Simulation summary

tetragonal W₂RhAl in No. 139 by r2SCAN => density of states within about 0.2 eV of the Fermi level 0.595 states/eV per atom, mean Fermi velocity 5.255 10⁵ m/s, Drude plasma energy (mean over directions) 6.071 eV, Drude plasma energy (in the basal plane) 6.372 eV, Drude plasma energy (along c) 5.419 eV, resistivity times mean free path, ρλ (mean over directions) 8.468 10⁻¹⁶ Ω m²